{"compound": "clean (010)-oriented NiSi surface (Pnma convention, b shorter than a and c)", "system": "surface Ni atom (bonded to 4 Si, and to Cl and Ta of the adsorbate; 0.3 Å above the adsorbate-free surface's top heavy atom) beside intact adsorbed TaCl5, θ = 0.89 nm⁻²", "method": "PBEsol ΔSCF on r2SCAN+rVV10 geometries", "remark": "its lab check passed, but had no case like this; the thin slab distorts; the surface is metastable, as it has a lower form; at best metastable, as a reacted form is lower", "binding energy offset of the nickel 2p3/2 photoemission peak from the substrate's own peak [eV]": -0.55}